According to RPBE//rev-vdW-DF2, the reaction Ta(NH2)(Cp)* → TaCp(NH)* + H* on N-terminated ε-TaN(10-11) (remark: this method puts whole depositions too far uphill) has a reaction energy relative to isolated adsorbed species, without coadsorbate interactions of -1.04 eV.
According to r2SCAN, an O atom (bonded to 2 In and 1 Ga; 2.68 Å from the defect) at interstitial H (charge -1; as H on metal; nearest metals Ga at 1.5 Å, Ga at 1.7 Å, Ga at 2.9 Å, In at 3.0 Å and In at 3.3 Å) in amorphous indium-gallium oxide (1:1 In:Ga) (remark: such values missed their lab check; a learned potential made the glass; usually not the lowest form at this charge) has a ¹⁷O quadrupole coupling constant (C_Q) of 4.18 MHz and a quadrupole asymmetry parameter η of 0.60.
At the PBEsol level, the band of the antisymmetric deformation of CH3 bonded to Al (mixed with the antisymmetric deformation of CH3 bonded to Al and Mo; 2 modes per cell) at the reacting site after the step AlMe3 → AlMe2* + Me* on Mo(110) with no preadsorbed species (A_cell = 1.1 nm²) (remark: not checked against measurements; the product may have lower forms) shows an integrated IR absorption intensity per cell, polarised along the surface normal of 2.7 km/mol.
According to r²SCAN+rVV10, the band of the bend of OH bonded to two Al (the highest in wavenumber of 3 such; 6 modes per cell) at the reacting site before the step O-H* + HfBr4 → O-HfBr3* + HBr on hydroxyl-terminated α-Al2O3(0001) (15.3 μ-OH/nm²) (A_cell = 1.4 nm²) (remark: such values missed their lab check in r2SCAN+rVV10) has a lowest harmonic frequency in the band of 887 1/cm, an upper end of the band's harmonic frequency range of 971 1/cm, a harmonic wavenumber ν̃ probed by a surface-normal electric field of 934 1/cm and an ω_harm (E ∥ surface) of 921 1/cm.
According to HISS + transition-state theory with r²SCAN prefactors, vacant O site in amorphous In–Nb oxide (In:Nb = 5:1) (mean across sites) (remark: a learned potential made the glass; not checked against measurements; leaves out hops that are too fast for the theory, which lowers the mean) has a log10 vacancy hopping rate [s⁻¹], lowest-Ea jump, charge +2, 100 °C of 4.1, a log10 vacancy hopping rate [s⁻¹], lowest-Ea jump, charge +2, 250 °C of 6.0 and a log10 vacancy hopping rate [s⁻¹], lowest-Ea jump, charge +2, 400 °C of 7.5.
At the r²SCAN molecular dynamics level, the recoil ejection of Cu from the surface of O-modified Cu(111) (6.1 O nm⁻² added to the bare surface) (single MD trajectory, 7.139 eV outward normal recoil of Cu (9 Cu-Cu, 1 Cu-O surface bonds, depth 1.13 Å below the top atom), cell area 0.66 nm², 0 K) shows a net potential-energy increase ΔEp after 98.34 fs of 4.42 eV, a net potential-energy increase ΔEp after 122.34 fs of 5.50 eV and a net potential-energy increase ΔEp after 158.34 fs of 5.83 eV.
According to r²SCAN+rVV10, Co_4 on clean AlN(10-10) (most stable flat-lying geometry) has a min. d(Co–Co), intracluster of 2.13 Å, a shortest distance to a surface N atom of 1.88 Å, a sum of the Bader charges of the cluster atoms of 0.03 e, a net spin magnetization of the cluster by Hirshfeld partitioning of 8.4 μB and an adhesion energy relative to the free cluster frozen in its supported geometry (positive = bound) of 7.50 eV.
According to RPBE on r²SCAN+rVV10 geometries, a shorted capacitor of polar (Pca21) ZrO2 (001) between WSi2(110) electrodes (8 cation planes thick, tetragonal WSi2 strained to fit the film, abrupt single-domain model, polarization counted from cubic fluorite) (remark: the same calculation in HSE06 missed its lab check; the electrode is strained by up to 7.2%) has an electron barrier Φe at the interface with negative bound polarization charge of 1.04 eV, an n-type SBH (polarization into the interface) of 2.07 eV and a φBp at the interface where P points from the film into the electrode of 1.89 eV.